cubic GaP (gallium monophosphide) (F-43m), struck Ga lattice atom, site with 4 P first neighbours, 144-atom cell, 0 K
functional: r²SCAN molecular dynamics
remark: not checked against measurements
mean threshold displacement energy (for any lasting damage, over 6 random directions): 18.8 eV
lowest threshold displacement energy (for any lasting damage, of 10 directions tried): 9.52 eV
mean threshold displacement energy (for a Frenkel pair, not necessarily of the struck atom, over 6 random directions): 19.1 eV
lowest threshold displacement energy (for a Frenkel pair, not necessarily of the struck atom, of 10 directions tried): 9.52 eV